polar orthorhombic (Pca21) ZrO2 with Ga on 6.25% of the cation sites and compensating vacancies on 1.56% of the O sites ((001) film at -2% biaxial strain, one quasi-random Zr30Ga2O63 cell, uniform polarization reversal with the polar and spacer layers swapping roles) was studied in r2SCAN (remark: not checked against measurements), where its reaction energy of polarization switching, E<sub>final</sub> − E<sub>initial</sub>, without dopant rearrangement equals 28.3 meV per formula unit and its c-axis spontaneous polarization, half the polarization change on switching equals 48.0 μC/cm².